compound  symmetry  theory  result
Mg3AgCu2  P4/mmm  r2SCAN  a-axis lattice constant 3.162 Å; unit-cell parameter c 9.692 Å; theoretical density 5.276 g/cm3; average nearest-neighbour interatomic distance 2.733 Å
SnBr3  C2/m  LDA  mean atomic volume 36 Å3/atom